Computed values

r²SCAN predicts that GdNi4Au (space group F-43m, No. 216) has a nearest neighbours (Ni–Ni) of 2.44 Å, a nearest neighbours (Gd–Ni) of 2.88 Å and a nearest neighbours (Ni–Au) of 2.88 Å.

RPA+ on r²SCAN's orbitals predicts that interstitial Sb (Sb_{i}) diffusion in zinc-blende BAs (1+ charge state) (remark: this method missed its lab check) has a migration barrier (in all three dimensions) of 2.97 eV.